[HISS] zinc-blende ZnSe (F4̄3m), silver incorporated on the zinc sublattice (AgZn), net spin 1 μB at charge 0 and 0 μB at charge -1 (remark: such values missed their lab check): emission FWHM at 0 K for electron capture in charge state 0 = 0.16 eV, PL FWHM (0 K, hole capture, initial charge -1) = 0.13 eV
[rev-vdW-DF2//r2SCAN+rVV10] (100) facet of HfF₄, reaction Hf(OH)4* → Hf vacancy + Hf(OH)4(g) at a top Hf atom (originally bonded to 6 F), 1.52 nm² cell (remark: not checked against measurements): energy to desorb the etch product = 3.75 eV
[r2SCAN on r2SCAN+rVV10 geometries] (2×2) adatom and rest-atom reconstruction of bare Si(111), surface Si atom (bonded to 3 Si, and to C of the adsorbate; 1.0 Å below the adsorbate-free surface's top heavy atom) beside intact adsorbed aniline, coverage 0.65 per nm² (remark: the real surface's full reconstruction is left out): initial-state Bader charge of Si (no core hole) = 0.75 e, Bader charge of Si with the core hole (hole charge included) = -0.92 e
[PBEsol on HSE06 geometries] wurtzite GaN (P63mc), Ta on Ga's site, charge +1, spin 1/2, about Cs symmetry, nucleus: Ta with 4 N at 1.98 to 2.05 Å, part of the defect and with the most spin: integrated spin magnetization in the atom's Voronoi volume = 0.483 electrons
[TASK on r2SCAN geometries] SrTiO₃ in the cubic Pm-3m structure with 3.7% of the Ti atoms replaced by Sb (6.2×10²⁰ cm⁻³), periodic array of neutral dopants, at the undoped r2SCAN lattice, no spin-orbit coupling (remark: the same calculation in HSE06 missed its lab check; forms that distort the whole host were lower): EF − EV = 2.925 eV, electron optical mass = 0.754 m₀, ωp (unscreened) = 1.07 eV
[r2SCAN + one-dimensional multiphonon theory with HSE06 coupling] 4H-SiC, silicon–hydrogen complex (Si_{C}–Hᵢ), on the quasi-cubic site of C, net spin 1 μB at charge 0 and 0 μB at charge -1, in a metastable form at charge 0 (remark: one charge is never the lowest (negative U); other routes probably dominate; such values missed their lab check badly, and real capture can be far faster): electron trapping cross-section at 300 K, direct multiphonon mechanism, trap charge 0 before capture = 6.6e-22 cm², σp(T = 300 K) for direct multiphonon capture of a hole at a defect of charge -1 = 1.9e-18 cm²
[r2SCAN] a-In-Zn-O (cation ratio In:Zn = 1:3), O atom (bonded to 2 In and 2 Zn; 2.90 Å from the defect) at an O vacancy holding one H (charge -1; as H on metal; the missing O was bonded to 1 In and 3 Zn; nearest metals In at 1.5 Å, Zn at 1.8 Å, Zn at 1.9 Å, Zn at 2.2 Å and In at 3.3 Å) (remark: not checked against measurements; a learned potential made the glass; it may ionize in a larger cell; metals trap two of the electrons, and in HSE06 such forms are almost never as stable as charge +1; without the cell's charged background, about 0.2 eV higher per unit of positive charge; with the core hole its sign may differ): initial-state O 1s core-level shift (CLS) from the mean O binding energy in the defect-free film = 0.15 eV, initial-state contribution to the O 1s binding energy shift, referenced to the same atom with no defect present = -0.03 eV
[HSE06 on r2SCAN geometries] a-In-Zn-O (cation ratio In:Zn = 2:1), O atom (bonded to 3 In; to 4 In without the defect; 2.35 Å from the defect) at an O vacancy (charge +2; the missing O was bonded to 3 In and 1 Zn; nearest metals In at 2.3 Å, In at 2.5 Å, In at 2.6 Å, In at 2.8 Å and Zn at 2.9 Å) (remark: such values missed their lab check; a learned potential made the glass; includes a lasting rearrangement of the glass): NQCC C_Q for ¹⁷O = 6.88 MHz
[dielectric-dependent r2SCAN hybrid on r2SCAN geometries] InP (F-43m), interstitial Cu at the In core of the perfect 60° dislocation, Burgers vector 1/2⟨110⟩, line along ⟨110⟩, glide plane (111), core structure: glide set, with a 5/7 ring and a single period, one defect per 16.7 Å of line (remark: the same calculation in r2SCAN missed its lab check in Si; includes the potential of a charged line, which depends on the cell): binding energy to the dislocation in charge state +1 (positive = attractive) = 0.12 eV
[r2SCAN] cubic TiN (Fm3̄m), (100) cleavage through a layer of substitutional P on N sites, 2.79 P per nm² or 1 per 4 primitive cells of the plane, neutral cell, cut between atomic planes 2.12 Å apart, with Ti and N outermost on both sides: rigid decohesion energy at an opening of 0.25 Å = 0.408 J m-2, rigid decohesion energy at an opening of 0.38 Å = 0.755 J m-2, rigid decohesion energy at an opening of 0.45 Å = 0.943 J m-2, rigid decohesion energy at an opening of 0.65 Å = 1.443 J m-2, rigid decohesion energy at an opening of 0.9 Å = 1.916 J m-2, rigid decohesion energy at an opening of 1.4 Å = 2.453 J m-2
[r2SCAN] amorphous oxide with a metal composition of In:Ga:Zn = 5:1:6, O atom (bonded to 1 In and 3 Zn; 2.97 Å from the defect) at interstitial H (charge -1; as H on metal; nearest metals Zn at 1.7 Å, Zn at 1.8 Å, Zn at 2.9 Å, Zn at 2.9 Å and In at 3.1 Å) (remark: not checked against measurements; a learned potential made the glass; usually not the lowest form at this charge; without the cell's charged background, about 0.2 eV higher per unit of positive charge; with the core hole its sign may differ): initial-state O 1s core-level shift (CLS) from the mean O binding energy in the defect-free film = -0.14 eV, initial-state contribution to the O 1s binding energy shift, referenced to the same atom with no defect present = -0.06 eV
[r2SCAN] cubic LiAl (Fd3̄m), rearranged defect that replaces one Al with C (remark: may depend on the cell's size): C offset from the closest perfect-lattice Li site = 1.57 Å